Simulation summary

Q: What does HSE06 give for a native oxygen interstitial in hafnium zirconate (HfZrO4) [Pc] (total magnetic moment 1 μB for q = +1 and 0 μB for q = 0) (remark: one charge is never the lowest (negative U); the carrier changes its orbital on the way; such barriers missed their lab check, and real ones can be far lower)?
A: The classical capture barrier from the configuration-coordinate curves (electron capture at charge +1) is 2.48 eV.

Task: estimate the HSE06 result for technetium incorporated on the titanium sublattice in rutile (titanium(IV) oxide) (total magnetic moment 2 μB for q = +1 and 3 μB for q = 0) (remark: depends on the cell's size; such barriers missed their lab check, and real ones can be far lower).
Answer: classical capture barrier from the configuration-coordinate curves (electron capture at charge +1) 0.26 eV and Marcus capture barrier (electron capture at charge +1) 0.29 eV